First-principles data

Crystal & Symmetry & Method & Remark & Total magnetic moment per atom [μB per atom] \\
\hline
Sr2La2O5 & C2/m & r2SCAN & - & 0.00 \\
FeRh5Ga4 & R-3m & r2SCAN & - & 0.00 \\
La₂SnTe & R3̄m & r2SCAN & - & 0.00 \\
ordered Hg₀.₅Cd₀.₅Te & R3m & HSE06 & - & 0.00 \\
Ni₄Zn₃Si & P4/mmm & r2SCAN & - & 0.00 \\
CdBe₃Se₄ & R3m & HSE06 & - & 0.00 \\
MgTiN2 & R-3m & r²SCAN+rVV10 & - & 0.00 \\
SrMg₂N₂ & P3̄m1 & r²SCANh & - & 0.00 \\
Rb₂PbO₃ & Cmc2₁ & r2SCAN & - & 0.00 \\
Ca₂BiO₄ & Pbam & r²SCAN+rVV10 & - & 0.00 \\
Sc₂InS & R3̄m & r2SCAN & - & 0.00 \\
Ga₅As₃Te₃ & Pc & rev-vdW-DF2 & - & 0.00 \\
NdCdSn & I4/mmm & r2SCAN & 4f moments left out & 0.00 \\
ordered Cs₀.₆Na₀.₄I & Immm & r²SCAN+rVV10 & - & 0.00 \\
HfTa3Ga2 & P-6m2 & r2SCAN & - & 0.00 \\
Ti₂Ge₃ & Cmce & r2SCAN & - & 0.00 \\
KCuTiSe₃ & Cmcm & r2SCAN & - & 0.00 \\
ZrCu₃Si₂ & C2/m & r²SCAN+rVV10 & - & 0.00 \\
KCd₂Br₅ & P2₁/m & r²SCAN+rVV10 & - & 0.00 \\
Ag2HgSiSe4 & Pmn21 & HSE06 & - & 0.00 \\
Ag₂MgSiTe₄ & I4̄ & r2SCAN & - & 0.00 \\
Sc5SbTe4 & R-3m & r²SCAN+rVV10 & - & 0.00 \\
Y5Ge4 & Cmce & r2SCAN & - & 0.00 \\
Y₂ZrO₅ & P2₁/c & HSEsol & - & 0.00 \\
orthorhombic GeS & Pnma & rev-vdW-DF2 & - & 0.00 \\
KHgP3O9 & P212121 & r²SCANh & - & 0.00 \\
Sr₂Pd₄As₃ & I4̄m2 & r2SCAN & - & 0.00 \\
ordered Cs₀.₇₅Rb₀.₂₅O₂ & I4̄2m & r2SCAN & the magnetic order is undecided & 0.00 \\
Ni₄V₂O₉ & P3̄c1 & r²SCAN+U & - & 0.00 \\
SiS₂ & P6₃mc & HSE06+D3 & - & 0.00 \\
Pd2As & Cmc21 & r2SCAN & - & 0.00 \\
Zr₅Bi & R32 & r2SCAN & - & 0.00 \\